{"formula": "Cu2Ru2La3Ge4", "sg": "Immm, #71", "xc": "r²SCAN", "average volume per atom [Å^3/atom]": 21}
{"formula": "PdCsH", "sg": "Cmcm, #63", "xc": "HSE", "calculated E_g [eV]": 2.2}
{"formula": "C11H10N2O6", "sg": "P-1", "xc": "r2SCAN+rVV10", "calculated E_g [eV]": 2.5}
{"formula": "Pm6TeO12", "sg": "R-3, #148", "xc": "r²SCAN", "shortest Te–O bond length [angstrom]": 1.96, "shortest Pm–O bond length [angstrom]": 2.28}
{"formula": "ScFe4Zn", "sg": "F-43m", "xc": "r²SCAN", "real part of the dielectric constant at a wavelength of 633 nm": -3.9, "ε_2 at 633 nm": 17}
{"formula": "Rh2NiFe", "sg": "I4/mmm, #139", "xc": "r²SCAN", "volume-normalized absorption cross section of a small nanosphere in water (400–700 nm) [μm²/μm³]": 9.1, "volume-normalized absorption cross section of a small nanosphere in water (700–1350 nm) [μm²/μm³]": 2.3}
{"formula": "Mg2ZrRh", "sg": "I4/mmm", "xc": "r²SCAN", "bare Drude plasma energy [eV]": 3.71, "ħω of the lowest plasmon [eV]": 12.90, "localized surface plasmon resonance quality factor −ε_1/ε_2 at 633 nm": 0.18, "solar-weighted absorptance of an optically thick sample [%]": 40, "T_lum (film thickness 10 nm) [%]": 28, "spectral width of the hyperbolic regime [eV]": 0.00}
{"formula": "GaCoGe", "sg": "P4/nmm, #129", "xc": "r²SCAN", "CIE 1976 lightness": 71, "CIELAB red-green coordinate a*": 0.00, "colour coordinate b*": 0.00, "CIELAB chroma C*": 1}